DFT results

- TaZrS4 [P2/m]: r2SCAN+rVV10 N(E) within ~0.2 eV of E_F 0.349 states/eV per atom